At the SevenNet-0 (machine-learned potential) level, Sn₃Ge [C2/m] (-1.5% uniaxial strain along [100]) (remark: doubtful: it relaxed to a cell whose proportions differ from the given one's by over 8%) shows a ΔE vs. the undeformed cell of 1.921 meV per atom and a σ_uniaxial (tensile > 0) of -1.546 GPa.

At the GGA-PBE level, perovskite KTO (+1.6% biaxial strain in the (001) plane, other dimensions held) shows a ΔE vs. the undeformed cell of 9.535 meV per atom and a mean biaxial stress (tension positive) of 7.116 GPa.

According to PET-OMat-S (machine-learned potential), Sn₂Si₃ [Cm] (+2% biaxial strain in the (001) plane, other dimensions held) has a ΔE vs. the undeformed cell of 8.608 meV per atom and a mean biaxial stress (tension positive) of 2.522 GPa.

At the GFN1-xTB (tight binding) level, Ti4AlN3 [P63/mmc] (+2.4% uniaxial strain along [11-20], other dimensions held) shows a ΔE vs. the undeformed cell of 5.808 meV per atom and a σ_uniaxial (tensile > 0) of 7.270 GPa.

According to PET-OMat-S+D3(BJ) (machine-learned potential), HfZrSe₄ [I4̄m2] (+1.5% uniaxial strain along [001]) has a ΔE vs. the undeformed cell of 0.679 meV per atom and a σ_uniaxial (tensile > 0) of 0.596 GPa.

According to optB88-vdW, Ge₂BiSbTe₅ [R3m] (+4.5% shear strain between [11-20] and [0001]) has a ΔE vs. the undeformed cell of 1.770 meV per atom and a shear component of the stress tensor of 0.299 GPa.

At the GGA-PBE level, Zr₃Si₃N₈ [R3] (-0.8% uniaxial strain along [0001]) shows a ΔE vs. the undeformed cell of 0.771 meV per atom and a σ_uniaxial (tensile > 0) of -2.456 GPa.

According to GFN1-xTB (tight binding), Ga₂SiO₅ [Pnma] (-3% biaxial strain in the (010) plane, other dimensions held) has a ΔE vs. the undeformed cell of 15.69 meV per atom and a mean biaxial stress (tension positive) of -7.404 GPa.

According to GGA-PBE, W2GeSi3 [Amm2] (+2% uniaxial strain along [100], other dimensions held) has a ΔE vs. the undeformed cell of 7.290 meV per atom and a σ_uniaxial (tensile > 0) of 8.170 GPa.

At the PET-OMat-S (machine-learned potential) level, Ba3Cd2Sb4 [C2/m] (-1% uniaxial strain along [010]) shows a ΔE vs. the undeformed cell of 0.391 meV per atom and a σ_uniaxial (tensile > 0) of -0.332 GPa.

At the SevenNet-l3i5 (machine-learned potential) level, EuNi2Ge2 [I4/mmm] (-0.5% uniaxial strain along [110]) shows a ΔE vs. the undeformed cell of 0.094 meV per atom and a σ_uniaxial (tensile > 0) of -0.355 GPa.

According to GFN1-xTB (tight binding), In₅Ga₃N₈ [P4̄] (-0.5% biaxial strain in the (001) plane) has a ΔE vs. the undeformed cell of 0.271 meV per atom and a mean biaxial stress (tension positive) of -0.576 GPa.

At the SevenNet-l3i5 (machine-learned potential) level, MgNiZn [Imma] (-2.25% uniaxial strain along [100]) shows a ΔE vs. the undeformed cell of 2.399 meV per atom and a σ_uniaxial (tensile > 0) of -2.371 GPa.

At the GGA-PBEsol level, β-silicon carbide (+2% biaxial strain in the (001) plane) shows a ΔE vs. the undeformed cell of 10.59 meV per atom and a mean biaxial stress (tension positive) of 8.032 GPa.

According to rev-vdW-DF2, HfZr₂S₆ [P3̄m1] (-1.5% biaxial strain in the (0001) plane) has a ΔE vs. the undeformed cell of 5.706 meV per atom and a mean biaxial stress (tension positive) of -3.027 GPa.

According to PBE+D3(BJ), 1T-hafnium disulphide [P3̄m1] (-1.5% biaxial strain in the (0001) plane) has a ΔE vs. the undeformed cell of 5.567 meV per atom and a mean biaxial stress (tension positive) of -2.719 GPa.

At the PBE+D3(BJ) level, GeSSe [P3m1] (-2.4% biaxial strain in the (0001) plane) shows a ΔE vs. the undeformed cell of 12.39 meV per atom and a mean biaxial stress (tension positive) of -3.923 GPa.

At the HSE level, tetragonal PTO [P4mm] (+2.4% biaxial strain in the (100) plane) (remark: doubtful: it includes the strain energy of another functional's geometry) shows a ΔE vs. the undeformed cell of 1.769 meV per atom.

At the PBE+D3(BJ) level, ZnSe (zinc(II) selenide) [P4/nmm] (-3% biaxial strain in the (001) plane) shows a ΔE vs. the undeformed cell of 10.26 meV per atom and a mean biaxial stress (tension positive) of -2.582 GPa.

According to GGA-PBEsol, Ba2In2O5 [Ima2] (-2.25% uniaxial strain along [100], other dimensions held) has a ΔE vs. the undeformed cell of 4.516 meV per atom and a σ_uniaxial (tensile > 0) of -3.679 GPa.

According to rigid-ion Morse (force field), MgZn2O3 [Cm] (+1.5% biaxial strain in the (001) plane) has a ΔE vs. the undeformed cell of 2.544 meV per atom and a mean biaxial stress (tension positive) of 2.290 GPa.

At the GGA-PBE level, MgCdZn2O4 [P3m1] (+2.25% biaxial strain in the (11-20) plane, other dimensions held) shows a ΔE vs. the undeformed cell of 9.105 meV per atom and a mean biaxial stress (tension positive) of 5.295 GPa.

At the MACE-MPA-0 (machine-learned potential) level, LaMnGa₂ [P4/mmm] (+1.2% biaxial strain in the (001) plane) shows a ΔE vs. the undeformed cell of 1.564 meV per atom and a mean biaxial stress (tension positive) of 1.042 GPa.

At the PET-OMAD-S (machine-learned potential) level, Mo3P [I-42m] (+1% biaxial strain in the (001) plane) shows a ΔE vs. the undeformed cell of 3.350 meV per atom and a mean biaxial stress (tension positive) of 3.725 GPa.